compound & symmetry & case & method & remark & formation enthalpy [eV per atom] & observed \\
\hline
monoclinic TaNb$_3$As$_2$P$_2$ & Cm & - & DFT-PBE & - & -0.84 & - \\
Au2Ge2Te5 & P-3m1 & - & DFT-r2SCAN & doubtful: it includes the strain energy of another functional's geometry & -0.01 & - \\
orthorhombic Hf$_3$TiO$_8$ & Amm2 & - & MACE-MPA-0 (machine-learned potential) & - & -3.51 & - \\
orthorhombic Zn$_3$Ge$_3$Sb$_4$F$_4$ & Imm2 & - & DFT-PBE & - & -0.66 & - \\
tetragonal SrV$_2$C$_2$ & P4mm & spins ferromagnetic & DFT-PBE & - & -0.15 & - \\
LaCu2Ge2 & I4/mmm & - & SCAN & doubtful: it includes the strain energy of another functional's geometry & -0.65 & - \\
hexagonal Li$_8$TiO$_6$ & P6$_3$cm & - & DFT (LDA) & - & -2.43 & - \\
hexagonal GaNbSe$_2$Te$_2$ & P$\bar{6}$m2 & - & DFT (LDA) & doubtful: it includes the strain energy of another functional's geometry & -0.27 & - \\
rhombohedral ScSb$_3$Se$_2$Te$_4$ & R3m & - & PBE+D3(BJ) & - & -0.47 & - \\
cubic AuCu$_2$Pt & F$\bar{4}$3m & - & SevenNet-l3i5 (machine-learned potential) & - & 0.04 & - \\
AlB3N2P2 & P-6m2 & - & r2SCAN+rVV10 & doubtful: it includes the strain energy of another functional's geometry & -0.18 & - \\
monoclinic Sc$_2$InN$_3$ & C2/m & C2/m order with 44% unlike pairs & MACE-MPA-0 (machine-learned potential) & - & -1.21 & - \\
tetragonal YSc$_2$Ga$_2$N$_5$ & I4mm & - & revTPSS & doubtful: it includes the strain energy of another functional's geometry & -1.08 & - \\
Al4TaC4 & P-3m1 & - & RPBE & doubtful: it includes the strain energy of another functional's geometry & -0.24 & - \\
triclinic Mn$_5$Cr$_6$VO$_{16}$ & P1 & - & PBE+U & - & -2.27 & - \\
monoclinic ZrHfMoSi$_6$ & P2 & - & DFT-PBEsol & - & -0.59 & - \\
rhombohedral YSc$_2$GaN$_4$ & R$\bar{3}$m & - & DFT (LDA) & doubtful: it includes the strain energy of another functional's geometry & -1.75 & - \\
orthorhombic ZrTiSi$_2$ & Pmc2$_1$ & - & MACE-MPA-0 (machine-learned potential) & - & -0.82 & - \\
zinc-blende tantalum nitride & - & - & DFT-PBEsol & - & -0.78 & TaN (phase not stated): formation enthalpy = -250.8 kJ/mol (298.15 K) \\
rhombohedral GaBAs$_2$ & R3m & - & DFT-PBEsol & - & 0.04 & - \\
orthorhombic Fe$_4$Co$_3$Ni & Cmmm & - & DFT-PBE & - & -0.02 & - \\
tetragonal RhNiAl$_2$ & P4/mmm & - & LAK & doubtful: it includes the strain energy of another functional's geometry & -0.84 & - \\
tetragonal GaYN$_2$ & P4/mmm & - & PW91 & doubtful: it includes the strain energy of another functional's geometry & -0.68 & - \\
tetragonal La$_2$Rh$_2$Li & P4/mbm & - & rSCAN & doubtful: it includes the strain energy of another functional's geometry & -0.56 & - \\
tetragonal niobium phosphide & I4$_1$md & - & revPBE & - & -1.00 & - \\
Pb2MgS2Se & P-3m1 & - & PET-OMat-S (machine-learned potential) & - & -0.78 & - \\
MoZrSe$_4$ & - & nanosheet & DFT-r2SCAN & doubtful: it includes the strain energy of another functional's geometry & -0.95 & - \\
monoclinic HfVTe$_4$ & P2/m & - & PET-OMat-S (machine-learned potential) & doubtful: it includes the strain energy of another functional's geometry & -0.55 & - \\
PtNi3Ge2Si2 & Pm & - & DFT-PBEsol & doubtful: it includes the strain energy of another functional's geometry & -0.50 & - \\
orthorhombic LiAuCu & Imma & - & DFT (LDA) & doubtful: it includes the strain energy of another functional's geometry & -0.23 & - \\
orthorhombic YSc$_2$AlN$_4$ & Cccm & - & PET-OMAD-S+D3(BJ) (machine-learned potential) & - & -1.79 & - \\
TaNbC & P-3m1 & - & RPBE & doubtful: it includes the strain energy of another functional's geometry & -0.60 & - \\